{"formula": "MnPdGa2", "sg": "P4/mmm", "xc": "r2SCAN", "d(log moment)/d(log volume)": 0.93, "bulk modulus (K) [GPa]": 118}
{"formula": "EuOs4B4", "sg": "P42/n", "xc": "r2SCAN", "d(log moment)/d(log volume)": 0.24, "bulk modulus (K) [GPa]": 258}
{"formula": "Fe3Ni4Ir", "sg": "C2/m", "xc": "r2SCAN", "d(log moment)/d(log volume)": 0.52, "bulk modulus (K) [GPa]": 215}
{"formula": "CoNi6Cu2", "sg": "P-6m2", "xc": "r2SCAN", "d(log moment)/d(log volume)": 0.78, "bulk modulus (K) [GPa]": 200}
{"formula": "WCo7", "sg": "P-6m2", "xc": "r2SCAN", "d(log moment)/d(log volume)": 1.50, "bulk modulus (K) [GPa]": 232}
{"formula": "Mn2CuSnGe", "sg": "Pmma", "xc": "r2SCAN", "d(log moment)/d(log volume)": 1.09, "bulk modulus (K) [GPa]": 84.7}
{"formula": "ZrCr6P4", "sg": "P-6m2", "xc": "r2SCAN", "d(log moment)/d(log volume)": 2.21, "bulk modulus (K) [GPa]": 131}
{"formula": "Eu2BiS4", "sg": "Pnma", "xc": "r2SCAN", "d(log moment)/d(log volume)": 0.05, "bulk modulus (K) [GPa]": 62.5}
{"formula": "VAu", "sg": "C2/m", "xc": "r2SCAN", "d(log moment)/d(log volume)": 3.75, "bulk modulus (K) [GPa]": 132}
{"formula": "Sr3Mn2FeO9", "sg": "P-3m1", "xc": "r2SCAN+U", "d(log moment)/d(log volume)": 0.18, "bulk modulus (K) [GPa]": 173}
{"formula": "Cu2CrO4", "sg": "Fd-3m", "xc": "r2SCAN+U", "d(log moment)/d(log volume)": 0.29, "bulk modulus (K) [GPa]": 190}
{"formula": "EuPtGe3", "sg": "I4mm", "xc": "r2SCAN", "d(log moment)/d(log volume)": 0.03, "bulk modulus (K) [GPa]": 94.6}
{"formula": "MnZn6", "sg": "R-3m", "xc": "r2SCAN", "d(log moment)/d(log volume)": 0.56, "bulk modulus (K) [GPa]": 85.9}
{"formula": "BaSrGa", "sg": "I4mm", "xc": "r2SCAN+rVV10", "d(log moment)/d(log volume)": 1.97, "bulk modulus (K) [GPa]": 17.9}
{"formula": "K3CaCe2O6", "sg": "C2/m", "xc": "r2SCAN+U", "d(log moment)/d(log volume)": 0.10, "bulk modulus (K) [GPa]": 75.2}
{"formula": "TiMnIr2", "sg": "P4/mmm", "xc": "r2SCAN", "d(log moment)/d(log volume)": 0.71, "bulk modulus (K) [GPa]": 233}